{"formula": "Rb2LiAsO4", "sg": "Cmc2_1", "xc": "DFT (r2SCAN)", "percent change of axes for 1 percent of volume (a)": 0.26, "percent change of axes for 1 percent of volume (b)": 0.46, "percent change of axes for 1 percent of volume (c)": 0.28}
{"formula": "Ca3Mn2Si4O14", "sg": "C2/c", "xc": "r²SCAN+U", "rms displacement along one axis at 298 K (Ca) [Å]": 0.097, "rms displacement along one axis at 298 K (Mn) [Å]": 0.071, "rms displacement along one axis at 298 K (Si) [Å]": 0.071, "rms displacement along one axis at 298 K (O) [Å]": 0.091}
{"formula": "ScSbO4", "sg": "P2_1/c", "xc": "DFT (r2SCAN)", "rms displacement along one axis at 298 K (Sc) [Å]": 0.067, "rms displacement along one axis at 298 K (Sb) [Å]": 0.050, "rms displacement along one axis at 298 K (O) [Å]": 0.074}
{"formula": "TaN", "sg": "I4_1md", "case": "conduction electrons", "xc": "HSE06 + SOC", "Seebeck coefficient at 600 K (doping 1e+18 per cm³) [μV/K]": -624, "Seebeck coefficient at 600 K (doping 1e+19 per cm³) [μV/K]": -430, "Seebeck coefficient at 600 K (doping 1e+20 per cm³) [μV/K]": -242, "Seebeck coefficient at 600 K (doping 1e+21 per cm³) [μV/K]": -115}
{"formula": "ordered ZnGe0.5Si0.5As2", "sg": "I-42m", "xc": "HSE06 + SOC", "undoped carriers of each sign (300 K) [per cm³]": 3.8e+15, "undoped carriers of each sign (600 K) [per cm³]": 4.6e+17, "undoped carriers of each sign (900 K) [per cm³]": 3.3e+18}
{"formula": "Ta2NiS5", "sg": "Cmcm", "xc": "r²SCAN + SOC", "remark": "The undoped crystal's own electrons and holes change the coefficient by 10 μV/K or more up to 10²⁰ per cm³ at 300 K, up to 10²⁰ at 600 K and up to 10²¹ at 900 K, and the second set's often at heavier doping and lower temperature too. Those values, of which some even have their sign reversed, hang on the gap, and on giving electrons and holes the same relaxation time. r2SCAN usually makes a gap too narrow. HSE06 gives these bands a gap of 0.46 eV", "undoped Seebeck coefficient with scattering by density of states (300 K) [μV/K]": 73, "undoped Seebeck coefficient with scattering by density of states (600 K) [μV/K]": 43, "undoped Seebeck coefficient with scattering by density of states (900 K) [μV/K]": 10}
{"formula": "AgGaAl4S8", "sg": "P-42m", "xc": "DFT (r2SCAN)", "rms displacement at 298 K (S, c) [Å]": 0.100, "rms displacement at 298 K (S, perpendicular to c) [Å]": 0.101}
{"formula": "BaAg2GeSeS3", "sg": "Cm", "case": "electrons", "xc": "HSE06 + SOC", "Seebeck coefficient at 600 K (doping 1e+18 per cm³) [μV/K]": -392, "Seebeck coefficient at 600 K (doping 1e+19 per cm³) [μV/K]": -204, "Seebeck coefficient at 600 K (doping 1e+20 per cm³) [μV/K]": -70}
{"formula": "CaAgAsO4", "sg": "Cmcm", "case": "conduction electrons", "xc": "r²SCAN + SOC", "Seebeck coefficient at 600 K (doping 1e+18 per cm³) [μV/K]": -463, "Seebeck coefficient at 600 K (doping 1e+19 per cm³) [μV/K]": -268, "Seebeck coefficient at 600 K (doping 1e+20 per cm³) [μV/K]": -103}
{"formula": "MnIn2F6", "sg": "P-1", "case": "temperature: 300 K", "xc": "r²SCAN+U", "median free path (heat carriers) [nm]": 7.6, "median speed (heat carriers) [km/s]": 2.2, "median lifetime (heat carriers) [ps]": 3.2}
{"formula": "stibioclaudetite (SbAsO3)", "case": "conduction electrons", "xc": "r²SCAN + SOC", "Seebeck coefficient at 300 K (doping 1e+18 per cm³) [μV/K]": -565, "Seebeck coefficient at 300 K (doping 1e+19 per cm³) [μV/K]": -368, "Seebeck coefficient at 300 K (doping 1e+20 per cm³) [μV/K]": -184, "Seebeck coefficient at 300 K (doping 1e+21 per cm³) [μV/K]": -55}
{"formula": "BiSb3Te6", "sg": "R3m", "case": "electrons", "xc": "r²SCAN + SOC", "remark": "The undoped crystal's own electrons and holes change the coefficient by 10 μV/K or more up to 10¹⁹ per cm³ at 300 K, up to 10¹⁹ at 600 K and up to 10²⁰ at 900 K, and the second set's often at heavier doping and lower temperature too. Those values, of which some even have their sign reversed, hang on the gap, and on giving electrons and holes the same relaxation time. r2SCAN usually makes a gap too narrow. HSE06 gives these bands a gap of 0.12 eV", "Seebeck coefficient at 300 K (doping 1e+18 per cm³) [μV/K]": 72, "Seebeck coefficient at 300 K (doping 1e+19 per cm³) [μV/K]": -164, "Seebeck coefficient at 300 K (doping 1e+20 per cm³) [μV/K]": -59}
{"formula": "BaPd2S4", "sg": "P2_1/m", "xc": "DFT (r2SCAN)", "electronic permittivity": 8.98, "ionic permittivity": 5.42, "refractive index": 3.00, "birefringence": 0.426, "reflectance below the gap": 0.250, "electronic polarisability [Å³ per formula unit]": 27.3}
{"formula": "half-Heusler ScPdBi", "case": "temperature: 600 K", "xc": "DFT (r2SCAN)", "frequency below which heat is carried (50%) [cm-1]": 41, "frequency below which heat is carried (90%) [cm-1]": 83}
{"formula": "AgC2N3", "sg": "P3121", "xc": "DFT (r2SCAN)", "remark": "signs depend on the cell's orientation", "second-harmonic coefficient (d11) [pm/V]": 0.21}
{"formula": "TlBe2F5", "sg": "C2/c", "case": "holes", "xc": "r²SCAN + SOC", "Seebeck coefficient at 900 K (doping 1e+18 per cm³) [μV/K]": 847, "Seebeck coefficient at 900 K (doping 1e+19 per cm³) [μV/K]": 649, "Seebeck coefficient at 900 K (doping 1e+20 per cm³) [μV/K]": 450, "Seebeck coefficient at 900 K (doping 1e+21 per cm³) [μV/K]": 249}